Computed values

DFT-r2SCAN gives SbTl on top of a-HfO$_{2}$ (remark: a learned potential made the glass) a work function of the separated electrode of 3.703 eV and a work of separation W$_{sep}$ without relaxation of 0.478 J m⁻².
DFT-r2SCAN predicts that crystalline TiN on top of a-ZrO$_{2}$, interfacial oxygen 2 nm⁻² (remark: a learned potential made the glass; this method failed its lab check) has a gate electrode EWF of 4.103 eV.
r2SCAN+rVV10 gives Mg(OH)$_{2}$(0001) [P$\bar{3}$m1] on Mo(110) [Im$\bar{3}$m] (remark: this method missed its lab check) a static ε$_{zz}$ of the film (z along the normal) of 4.16.
r2SCAN+rVV10 gives WS$_{2}$(0001) [P6$_{3}$/mmc] on BiTaO$_{4}$(010) [Pnna] an ideal work of separation of 0.26 J m⁻², a shortest nearest-neighbor distance across the interface of 3.36 Å and an interfacial dipole of 0.08 eV.
r2SCAN+rVV10 predicts that Ga$_{2}$AsP(100) [P$\bar{4}$m2] [zincblende (110)] on BaSe(100) [Fm$\bar{3}$m] has an ideal work of separation of 0.40 J m⁻², a shortest nearest-neighbor distance across the interface of 2.55 Å and an interfacial dipole of 1.50 eV.
r2SCAN+rVV10 predicts that Co$_{2}$Si(100) [Pnma] on TeO$_{3}$(01$\bar{1}$2) [R$\bar{3}$c] (remark: this method failed a lab check: work of separation) has an ideal work of separation of 4.48 J m⁻².
r2SCAN+rVV10 gives La(0001) [P6$_{3}$/mmc] on Si$_{3}$N$_{4}$(0001) [P6$_{3}$/m] a shortest nearest-neighbor distance across the interface of 2.44 Å and an interfacial dipole of -1.16 eV.
r2SCAN+rVV10 with HSE06 band edges predicts that Ti-terminated PbTiO$_{3}$(100) with a TiAl(101) overlayer has an electron barrier height of 0.14 eV.
r2SCAN with HSE06 band edges predicts that RhBi/6H-SiC(0001) (remark: this method failed its lab check) has an electron barrier height of 1.04 eV and a hole barrier height of 1.87 eV.
r2SCAN+rVV10 gives MgGeP$_{2}$(100) [I$\bar{4}$2d] on ZnS(110) [F$\bar{4}$3m] an ideal work of separation of 0.63 J m⁻², a shortest nearest-neighbor distance across the interface of 2.12 Å and an interfacial dipole of -0.16 eV.
r2SCAN+rVV10 gives KBr(100) [Fm$\bar{3}$m] on MgO(100) [Fm$\bar{3}$m] an ideal work of separation of 0.27 J m⁻², a shortest nearest-neighbor distance across the interface of 3.16 Å and an interfacial dipole of -0.03 eV.
r2SCAN+rVV10 predicts that Fm-3m SnTe(100) on Fm-3m MnO(100) has an ideal work of separation of 0.77 J m⁻², a shortest nearest-neighbor distance across the interface of 3.05 Å and an interfacial dipole of 0.26 eV.